[r²SCAN-L] TiIr2 [Cmmm]: average DOS within approximately ±0.2 eV of the Fermi level = 0.604 states/eV per atom
[r²SCAN] Co2Pt [I4/mmm], (110) surface, 5.6 Å film: average DOS within approximately ±0.2 eV of the Fermi level = 0.821 states/eV per atom, electron spin polarization in an energy window around E_F = -66.98 %, largest local magnetic moment (spin contribution) = 2.177 μ_B
[LDA] Ti2Pt2In, (100) film, about 7 Å thick (on the ordered crystal's own axes): average DOS within approximately ±0.2 eV of the Fermi level = 1.145 states/eV per atom
[r²SCAN+D3(BJ)] La8PtAu2 [C2/m], (110) surface, 10.0 Å film: average DOS within approximately ±0.2 eV of the Fermi level = 1.302 states/eV per atom